Computed values

Crystal; Symmetry; Case; Functional; Electron affinity χ [eV]
Ge2Bi2Se5; P-3m1; atomically thin sheet, 1 layer; rSCAN; 4.79